- Sc2Se2S [C2/m, monoclinic], Ni at an interstitial site: the study of a defect (r²SCAN, against HSE06's band edges) defect's formation energy in mid-gap, under the growth that favours it 0.41 eV, interstitial's formation energy in mid-gap, from its element 0.41 eV
- GaCd2CuSe4 [I-42m, tetragonal], H at an interstitial site: the study of a defect (r²SCAN+rVV10, against HSE06's band edges) defect's formation energy in mid-gap, under the growth that favours it 1.44 eV
- BiLa3O6 [R-3, rhombohedral], O self-interstitial: the study of a defect (r²SCAN, against HSE06's band edges, with one trapped carrier's self-interaction removed) defect's formation energy in mid-gap, under the growth that favours it -1.90 eV, interstitial's formation energy in mid-gap, from its element -3.01 eV
- monoclinic As2Se3, Be dopant on an As site: the study of a defect (r²SCAN+rVV10, against HSE06's band edges, with one trapped carrier's self-interaction removed) defect's formation energy in mid-gap, under the growth that favours it 1.05 eV
- GeAs2Se4 [R-3m, rhombohedral], vanadium dopant on an As site: the study of a defect (r²SCAN+rVV10, against HSE06's band edges) defect's formation energy in mid-gap, under the growth that favours it -0.43 eV, defect's formation energy in mid-gap on its cheapest site, under the growth that favours it -0.43 eV
- ordered Mg0.25Zn0.75S [P-43m, cubic], P dopant on a S site: the study of a defect (r²SCAN, against HSE06's band edges) defect's formation energy in mid-gap, under the growth that favours it 1.02 eV
- Sn2ZnO5 [Cmcm, orthorhombic], Cu dopant on a Zn site: the study of a defect (r²SCAN, against HSE06's band edges) defect's formation energy in mid-gap, under the growth that favours it 0.15 eV, defect's formation energy in mid-gap on its cheapest site, under the growth that favours it 0.15 eV
- InCdPS [R3m, rhombohedral], antisite P on the S sublattice: the study of a defect (r²SCAN+rVV10, against HSE06's band edges) defect's formation energy in mid-gap, under the growth that favours it 0.59 eV